phosphosilicate glass with one P to eight Si (modelled as Si32P4O74), reaction Si-O + H2O → Si-OH + H-O of one molecule with one Si-O bond, at one 1.63 Å bond picked for a low transition state, with the attacked Si bonded to 4 O, and the leaving O to 2 Si at an angle of 126° to the bond, at the transition state; r2SCAN+rVV10 (remark: the glass is a bond-switching model); imaginary vibrational frequency with the remaining glass atoms frozen: 822 1/cm; distance between the attacked Si and the leaving O: 1.97 Å; d(Si–O) between the attacked atom and the O from the molecule: 1.74 Å; separation of the migrating hydrogen from the molecule-derived oxygen: 1.17 Å; O(leaving)–H(transferred) distance: 1.24 Å
Si40O40N18C10H14 model of amorphous SiOCN with 11 at.% hydrogen, reaction Si-C + HF → Si-F + H-C of one molecule with one Si-C bond, at one 1.98 Å bond picked for a low transition state, with the attacked Si bonded to 2 O, 1 N and 1 C, and the leaving C to 2 H and 2 Si at angles of 97°, 109° and 140° to the bond, at the transition state; r2SCAN+rVV10 (remark: the glass is a bond-switching model); imaginary vibrational frequency with the remaining glass atoms frozen: 627 1/cm; distance between the attacked Si and the leaving C: 2.29 Å; d(Si–F) between the attacked atom and the F from the molecule: 2.02 Å; separation of the migrating hydrogen from the molecule-derived fluorine: 1.07 Å; C(leaving)–H(transferred) distance: 1.58 Å
hydrogenated silicon nitride glass (SiN:H, H atomic fraction 20%) represented by Si44N62H26, reaction Si-N + H2O → Si-OH + H-N of one molecule with one Si-N bond, at one 1.79 Å bond picked for a low transition state and for a low product, with the attacked Si bonded to 1 H and 3 N, and the leaving N to 1 H and 2 Si at angles of 109° and 136° to the bond, at the transition state; r2SCAN+rVV10 (remark: the glass is a bond-switching model); imaginary vibrational frequency with the remaining glass atoms frozen: 538 1/cm; distance between the attacked Si and the leaving N: 1.97 Å; d(Si–O) between the attacked atom and the O from the molecule: 1.87 Å; separation of the migrating hydrogen from the molecule-derived oxygen: 1.07 Å; N(leaving)–H(transferred) distance: 1.57 Å
H12Si108 model of a-Si:H with 10% H, reaction Si-H + HF → Si-F + H2 of one molecule with one Si-H bond, at one 1.5 Å bond picked for a low product, with the attacked Si bonded to 1 H and 3 Si, and the leaving H to 1 Si, at the transition state; r2SCAN+rVV10 (remark: a learned potential made the glass); imaginary vibrational frequency with the remaining glass atoms frozen: 860 1/cm; distance between the attacked Si and the leaving H: 1.73 Å; d(Si–F) between the attacked atom and the F from the molecule: 2.20 Å; separation of the migrating hydrogen from the molecule-derived fluorine: 1.19 Å; d(H_leaving–H_transferred): 0.98 Å